Calculated properties

Cu3 S4 V1 [#215] | r2SCAN | DOS near E_F (about ±0.2 eV) 0.161 states/eV per atom
As4 Ga2 Sr3 [#15] | HSE06 | highest zone-center phonon frequency of the computed cell 241.3 1/cm